According to r2SCAN with HSE06 band edges, a TiSi2 contact to Si (111), with interfacial Zn (remark: this method failed its lab check) has an n-type Schottky barrier height of 0.63 eV and a p-type Schottky barrier height of 0.49 eV.